DFT results

At the r2SCAN level, W2P3 [C2/m, No. 12] shows an electronic DOS in a window of about ±0.2 eV centered on the Fermi energy of 0.302 states/eV per atom.
According to HSE06, the (10-10) surface of Zr2Ge [P-62m] (19.2 Å film) has an electronic DOS in a window of about ±0.2 eV centered on the Fermi energy of 0.529 states/eV per atom.
According to r2SCAN, the Al2ZnNiIr2Zr3 (010) surface [Amm2, No. 38] (12.2 Å thick) has an electronic DOS in a window of about ±0.2 eV centered on the Fermi energy of 0.634 states/eV per atom.
According to mBEEF, the (10-11) surface of Cr8Ru5 [R-3m] (3.9 Å film) has an electronic DOS in a window of about ±0.2 eV centered on the Fermi energy of 1.019 states/eV per atom.
At the HSE06 level, a (110) surface slab of AlCo2Mn (slab thickness of about 10 Å) (remark: doubtful: the cells may be in different spin or electronic states, so their differences needn't come from the stated change) shows an electronic DOS in a window of about ±0.2 eV centered on the Fermi energy of 0.240 states/eV per atom, a spin polarisation near the Fermi level of 18.09 % and a largest atomic spin magnetic moment of 3.866 Bohr magnetons.
At the r2SCAN level, Sb3Te2 [R-3m, No. 166] shows an electronic DOS in a window of about ±0.2 eV centered on the Fermi energy of 0.523 states/eV per atom.
At the r2SCAN level, Sc4PtIn3 [P4/mmm] shows an electronic DOS in a window of about ±0.2 eV centered on the Fermi energy of 0.710 states/eV per atom.
According to r2SCAN, LaCo2SiP [I4mm] has an electronic DOS in a window of about ±0.2 eV centered on the Fermi energy of 0.500 states/eV per atom, a spin polarisation near the Fermi level of -0.34 %, an isotropic shear modulus μ (Hill approximation) of 78.05 GPa, a polycrystalline Young's modulus (Hill) of 189.9 GPa, a stiffness matrix element C11 of 256.6 GPa and a stiffness matrix element C12 of 52.47 GPa.
At the rev-vdW-DF2 level, the SnPd2Pt2 (001) surface [C2/m, No. 12] (13.3 Å thick) shows an electronic DOS in a window of about ±0.2 eV centered on the Fermi energy of 0.781 states/eV per atom.
According to HSE06, the Cu2HfSi2 (100) surface [I4/mmm, No. 139] (7.4 Å thick) has an electronic DOS in a window of about ±0.2 eV centered on the Fermi energy of 0.404 states/eV per atom.
At the HSE06 level, Ni2AgAl3 [P4/mmm] shows an electronic DOS in a window of about ±0.2 eV centered on the Fermi energy of 0.241 states/eV per atom.
According to r2SCAN+D3(BJ)-ATM, the SnAuSc (10-10) surface [P63mc, No. 186] (11.8 Å thick) has an electronic DOS in a window of about ±0.2 eV centered on the Fermi energy of 0.423 states/eV per atom.
According to PBEsol, the HfAu (001) surface [P4/nmm, No. 129] (6.3 Å thick) has an electronic DOS in a window of about ±0.2 eV centered on the Fermi energy of 1.946 states/eV per atom.
According to PBEsol, the PdRu4Si5 (110) surface [P4/mmm, No. 123] (8.2 Å thick) has an electronic DOS in a window of about ±0.2 eV centered on the Fermi energy of 0.420 states/eV per atom.
According to PBEsol, the (100) surface of Sr2Ag2NiO2Se2 [I4/mmm] (4.0 Å film) has an electronic DOS in a window of about ±0.2 eV centered on the Fermi energy of 0.284 states/eV per atom, a spin polarisation near the Fermi level of -53.74 % and a largest atomic spin magnetic moment of 1.142 Bohr magnetons.
At the PBEsol level, the InPd2Ti (110) surface [Fm-3m, No. 225] (11.2 Å thick) shows an electronic DOS in a window of about ±0.2 eV centered on the Fermi energy of 0.833 states/eV per atom.
According to r2SCAN, PdRbF6 [R-3m, No. 166] has an electronic DOS in a window of about ±0.2 eV centered on the Fermi energy of 1.335 states/eV per atom.
At the PBEsol level, the (110) surface of Ti2FeCoSb2 [I-42d] (4.1 Å film) shows an electronic DOS in a window of about ±0.2 eV centered on the Fermi energy of 0.611 states/eV per atom, a spin polarisation near the Fermi level of -24.68 % and a largest atomic spin magnetic moment of 0.747 Bohr magnetons.
At the PBEsol level, the SnFe2U2 (100) surface [P4/mbm, No. 127] (7.2 Å thick) shows an electronic DOS in a window of about ±0.2 eV centered on the Fermi energy of 1.765 states/eV per atom and a spin polarisation near the Fermi level of 31.53 %.
According to MS-PBEl, BiPd2Ca2 [C2/c, No. 15] has an electronic DOS in a window of about ±0.2 eV centered on the Fermi energy of 0.437 states/eV per atom.
According to rMS-RPBEl, the TiVSi4 (110) surface [F222, No. 22] (6.0 Å thick) has an electronic DOS in a window of about ±0.2 eV centered on the Fermi energy of 0.481 states/eV per atom, a spin polarisation near the Fermi level of 28.87 % and a largest atomic spin magnetic moment of 1.470 Bohr magnetons.
According to HSE12s, the ZnNi2Mn (100) surface [I4/mmm, No. 139] (3.7 Å thick) (remark: doubtful: the cells may be in different spin or electronic states, so their differences needn't come from the stated change) has an electronic DOS in a window of about ±0.2 eV centered on the Fermi energy of 0.291 states/eV per atom and a spin polarisation near the Fermi level of 18.99 %.
At the HSE06 level, the Sc5Sb4S (110) surface [I4/mmm, No. 139] (11.4 Å thick) shows an electronic DOS in a window of about ±0.2 eV centered on the Fermi energy of 0.205 states/eV per atom.
At the LDA level, TaHfS3Se [Pm, No. 6] shows an electronic DOS in a window of about ±0.2 eV centered on the Fermi energy of 0.357 states/eV per atom.